DFT results

formula  symmetry  case  theory  result  measured
PbZrO₃  Amm2, #38  -  r2SCAN0  calculated band gap 4.7 eV  -
MgCr₂Se₄  Fd3̄m, #227  -  r2SCAN+rVV10  maximum local magnetic moment 2.94 Bohr magnetons; saturation magnetization 0.46 T; energy change from FM to the most stable non-FM ordering 14 meV per magnetic atom  -
Ba4Ta2O9  P63/m  -  the Bethe-Salpeter equation (on r2SCAN's bands)  lowest singlet exciton binding energy from the Bethe–Salpeter equation 1.186 eV; first bright exciton energy above S1 205 meV; E(first non-dark singlet) − E(S1) 205 meV; total oscillator strength f_tot of the first bright exciton 0.13 per nm³; polarization-maximized oscillator strength of the lowest bright excitonic transition 0.2 per nm³; singlet–triplet energy gap ΔEST 114.5 meV  -
Sr8Hf7ZrN16  C2/m  (100) surface  r2SCAN meta-GGA  surface energy 0.8 J/m^2  -
Ti3C2 MXene  P63/mmc  -  r2SCAN meta-GGA  net magnetic moment μ 0.0 μB/atom  -
hexagonal WC  P-6m2  (11-20) surface  r2SCAN meta-GGA  work function φ 4.7 eV  WC (P-6m2): work function 3.6 eV (Richardson constant 2.7 A/cm2K2)
Li₂Mn₃O₇  P1̄, #2  -  r2SCAN meta-GGA  rigidity modulus 54 GPa; Young's modulus 138 GPa  -
Lu₃Cu₃Ga₈  Immm, #71  (001) surface plane  RPBE  DFT-RPBE adsorption energy E_ads of H -0.163 eV; ΔE_ads(CO) at the RPBE level -1.18 eV; RPBE adsorption energy of H relative to that of CO 1.02 eV  -